Computed values

Crystal	System	Theory	Remark	Result
SiHN(CH3)2 on the Si-terminated PtSi(011) surface (axes b < a < c)	-	r2SCAN+rVV10//rev-vdW-DF2	the same calculation in rev-vdW-DF2 missed its lab check	formation energy (against CH4(g), NH3(g), SiH4(g) and H2(g)) 0.08 eV
O interstitial in amorphous InGaZnO4	at a site where it rests at charge 0 as a peroxide ion, with O bonded to Ga at 2.04 Å, Zn at 2.16 Å, In at 2.27 Å, and O bonded to Ga at 2.06 Å, Ga at 2.15 Å, In at 2.42 Å, Fermi level at the conduction band minimum, against ½O2	HISS	a learned potential made the glass; not checked against measurements, and a related check on crystals missed; one site in one model	formation energy (charge 0) 0.84 eV; formation energy (charge -2) -1.78 eV
RuHF4 on Al-terminated RuAl(100)	-	r2SCAN+rVV10//rev-vdW-DF2	the same calculation in rev-vdW-DF2 missed its lab check	formation energy (against Ru(s), HF(g) and H2(g)) -4.87 eV
atomic P adsorbate/NiSi(111) (mixed Ni/Si termination)	-	optB88-vdW//rev-vdW-DF2	the same calculation in rev-vdW-DF2 missed its lab check	formation energy (against PH3(g) and H2(g)) -1.15 eV
one added water molecule (whole or as two hydroxyls) in amorphous In-Zn oxide (In:Zn = 1:1)	at a site beside a void where it rests at charge 0 as two hydroxyls, with O bonded to Zn at 1.99 Å, Zn at 2.12 Å, Zn at 2.47 Å, and O bonded to Zn at 2.02 Å, In at 2.22 Å, Zn at 2.36 Å, Fermi level at the conduction band minimum, against water vapour	DD-PBE0	a learned potential made the glass; not checked against measurements, and a related check on crystals missed; without dispersion; one site in one model	formation energy (charge 0) -0.60 eV
adsorbed SiBrCl2 on Si-terminated tetragonal WSi2(112)	-	r2SCAN+rVV10//rev-vdW-DF2	the same calculation in rev-vdW-DF2 missed its lab check; some starts fell apart, so it may be short-lived	formation energy (against HCl(g), SiH4(g), HBr(g) and H2(g)) -3.74 eV
MoHCp(CO)2 adsorbed on Mo(110)	-	optB88-vdW//rev-vdW-DF2	the same calculation in rev-vdW-DF2 missed its lab check; some starts fell apart, so it may be short-lived	formation energy (against Mo(s), CH4(g), H2O(g) and H2(g)) 4.49 eV
CCH2CHC on Ir(111)	-	RPBE//rev-vdW-DF2	the same calculation in rev-vdW-DF2 missed its lab check	formation energy (against CH4(g) and H2(g)) 4.83 eV
AlH(CH3) adsorbed on Al-terminated θ-CuAl2(001) precovered with 2.2 acac per nm²	1.83 nm² cell, acac: acetylacetonate	r2SCAN+rVV10//rev-vdW-DF2	the same calculation in rev-vdW-DF2 missed its lab check on clean surfaces; the surface itself rearranges; the layer has a lower arrangement that the search missed	formation energy (against Al(s) and CH4(g)) -0.39 eV
Me-amd adsorbed on Al/Rh-terminated RhAl(110)	Me-amd: N,N'-dimethylacetamidinate	optB88-vdW//rev-vdW-DF2	the same calculation in rev-vdW-DF2 missed its lab check	formation energy (against CH4(g), NH3(g) and H2(g)) 3.02 eV
Cl on O's site in amorphous Ga-Zn oxide (Ga:Zn = 1:5)	at an O site originally bonded to Ga at 1.84 Å, Zn at 1.96 Å, Zn at 2.06 Å, Zn at 2.15 Å, Fermi level at the conduction band minimum, against ½Cl2 and ½O2	HSE06 (relaxed in HSE06)	a learned potential made the glass; not checked against measurements; one site in one model; the ion has left its site, so it's more like an interstitial near a neutral vacancy	formation energy (charge -1) 1.91 eV
additional O adatom on Ru(0001) already carrying 7.5 O atoms/nm²	A = 1.59 nm²	optB88-vdW//rev-vdW-DF2	the same calculation in rev-vdW-DF2 missed its lab check on clean surfaces	formation energy (against H2O(g) and H2(g)) 0.06 eV
CF3C(O)CO on Rh(211)	-	rev-vdW-DF2	this method missed its lab check	formation energy (against H2O(g), CH4(g), HF(g) and H2(g)) 5.10 eV
Al(CH3CH(CH2)CH3)3Br on Al-terminated Al3Ti(110)	-	optB88-vdW//rev-vdW-DF2	the same calculation in rev-vdW-DF2 missed its lab check	formation energy (against Al(s), HBr(g), CH4(g) and H2(g)) 4.65 eV
interstitial hydrogen in amorphous indium gallium zinc oxide (In:Ga:Zn = 10:1:1)	mean across sites, E_F at CBM, reservoir ½H2	HSE06 (relaxed in HSE06)	a learned potential made the glass; not checked against measurements	formation energy (charge +1) -1.21 eV; formation energy (charge -1, counting only the hydride at -1) 1.35 eV
CHCC adsorbed on Si-terminated ZrSi2(021) (axes c < a < b)	-	optB88-vdW//rev-vdW-DF2	the same calculation in rev-vdW-DF2 missed its lab check	formation energy (against CH4(g) and H2(g)) 3.61 eV